- CdO [I4/mcm], Cl substituting for O, 1 in 16: r²SCAN+D3(BJ) substitution energy 1.10 eV
- In3S4 (indium sulfide) [I41/amd], cadmium incorporated on the indium sublattice (6-fold site), on 1 of 12 sublattice sites: DFT (PBEsol) substitution energy -0.53 eV
- intermetallic V5Mn6Ga [C2/m], tin incorporated on the vanadium sublattice (site 2 of 3), on 1 of 10 sublattice sites: r2SCAN meta-GGA (remark: doubtful) substitution energy 0.22 eV
- LaPt4Ag [F-43m], In substituting for Ag, 1 in 8: DFT (PBEsol) substitution energy -0.97 eV
- AuBiOS [Cmme], magnesium incorporated on the bismuth sublattice, on 1 of 8 sublattice sites: HSE06 hybrid DFT substitution energy -2.23 eV
- In3Ga3As2Sb4 [Pmm2], Zn substituting for Ga (site 1 of 3), 1 in 6: PET-MAD-S 1.6 (machine-learned potential) substitution energy 0.34 eV
- intermetallic CaPtAl4 [P21/m], lead incorporated on the aluminum sublattice (4-fold site), on 1 of 16 sublattice sites: WC (remark: doubtful: it includes the strain energy of another functional's geometry) substitution energy 1.46 eV
- CGe6Si7 [R3], boron incorporated on the silicon sublattice (site 3 of 3), on 1 of 14 sublattice sites: AM05 (remark: doubtful: it includes the strain energy of another functional's geometry) substitution energy 0.82 eV
- Al4As7Ga4Sb [Cm], indium incorporated on the aluminum sublattice (site 4 of 4), on 1 of 8 sublattice sites: TM (remark: doubtful: it includes the strain energy of another functional's geometry) substitution energy 0.53 eV
- CaYAgS3 (calcium yttrium silver sulfide) [C2/m], phosphorus incorporated on the sulfur sublattice (next to 4 Ag and 2 Y), on 1 of 18 sublattice sites: PET-OMat-S+D3(BJ) (machine-learned potential) substitution energy 1.61 eV
- Nb3Te4 (niobium telluride) [P63/m], sulfur incorporated on the tellurium sublattice (6-fold site), on 1 of 16 sublattice sites: AM05 (remark: doubtful: it includes the strain energy of another functional's geometry) substitution energy -0.92 eV
- intermetallic Fe2Co3Ni3 [P-1], ruthenium incorporated on the iron sublattice, on 1 of 8 sublattice sites: r2SCAN meta-GGA (remark: doubtful: it includes the strain energy of another functional's geometry) substitution energy 0.54 eV
- L12 Co3V, silver incorporated on the cobalt sublattice, on 1 of 24 sublattice sites: r2SCAN meta-GGA substitution energy 2.01 eV
- intermetallic Sc3PtAu2In3 [P31m], cadmium incorporated on the gold sublattice, on 1 of 6 sublattice sites: r2SCAN meta-GGA substitution energy 1.29 eV
- Mo9Pt2Ag [P2/m], W substituting for Mo (site 2 of 4), 1 in 18: HSE06 hybrid DFT substitution energy 0.14 eV
- D022 tantalum trialuminide, magnesium incorporated on the aluminum sublattice (site 1 of 2), on 1 of 27 sublattice sites: r²SCAN+rVV10 substitution energy 0.89 eV
- Ba2PbB6O12 [R-3], Sr substituting for Ba, 1 in 4: MACE-MPA-0+D3(BJ) (machine-learned potential) substitution energy 0.05 eV
- intermetallic La2Cu2Ga [C2/m], zinc incorporated on the copper sublattice, on 1 of 14 sublattice sites: DFT (PBEsol) substitution energy -0.11 eV
- Nb4O5 (niobium oxide) [P42/nmc], fluorine incorporated on the oxygen sublattice (site 1 of 2), on 1 of 20 sublattice sites: DFT (PBEsol) substitution energy 0.13 eV
- TiAl2 [I41/amd], Ge substituting for Al (next to 6 Al and 6 Ti), 1 in 16: r2SCAN meta-GGA substitution energy 0.23 eV
- anti-CdI2-type dititanium oxide [P-3m1], aluminum incorporated on the titanium sublattice, on 1 of 18 sublattice sites: r²SCAN+SOC substitution energy 0.94 eV
- As2BaSb [C2/m], indium incorporated on the antimony sublattice, on 1 of 8 sublattice sites: r²SCAN+SOC (remark: doubtful: it includes the strain energy of another functional's geometry) substitution energy 0.45 eV
- AlB2-type zirconium diboride, iron incorporated on the zirconium sublattice, on 1 of 8 sublattice sites: HSE06 hybrid DFT substitution energy 3.93 eV
- ZrNbW4 [F-43m], Sc substituting for Zr, 1 in 4: SCAN (remark: doubtful: it includes the strain energy of another functional's geometry) substitution energy 0.12 eV